DFT results

transition-state theory on r²SCAN+rVV10 predicts that the reaction [C2H3O2]* + Mo(PhEt)2 → [C2H3O2]Mo(PhEt)* + PhEt (Mo(PhEt)2 = bis(ethylbenzene)molybdenum) at a full inhibitor layer of acetic acid (bound by AcOH + OH* → C2H3O2* + H2O; 3.4 per nm²), less one molecule per cell, on amorphous SiO2 surface with an OH density of 4.1 nm⁻² (1.45 nm² supercell, gas pressure 10 Pa) (remark: not checked against measurements; a structure isn't fully relaxed; from a constrained structure, not a true saddle; one patch of a glass that a learned potential made; the constraint may raise the top; the products lie above the transition state; the slab has a lower form; with estimated vibrations) has an Arrhenius activation energy Ea with the adsorbed state as initial state, T = 250 °C of 1.65 eV, a log10 of the frequency factor for reaction of the adsorbed molecule in s⁻¹ at 250 °C of 12.7 and a lg(k/s⁻¹) for the reaction starting from the adsorbed state, 250 °C of -3.2.